Simulation summary

Bi₈SeS₅ (space group C2/m) by r2SCAN+D3(BJ) (remark: doubtful: it includes the strain energy of another functional's geometry) => energy of mixing ΔE_mix (reference states: Bi₄Se₃ and Bi₄S₃, both in space group R3̄m) 7.938 meV per atom